Calculated properties

DFT-HSE06 predicts that an O vacancy near the interface of amorphous Al2O3 on bixbyite In2O3(001) (4.7 Å into the bixbyite In2O3 from interface 1, at a site bonded to 4 In) (remark: one site in one model; one charge is only metastable; this method missed its lab check) has a +1/0 transition level above the VBM of bixbyite In2O3 of 2.71 eV, a transition level below conduction band of bixbyite In2O3 (+1/0) of -0.11 eV, a (+1/0) charge transition level above the a-Al2O3 VBM of 2.84 eV and a separation between the amorphous Al2O3 conduction-band edge and the +1/0 trap level, EC − Et of 2.60 eV.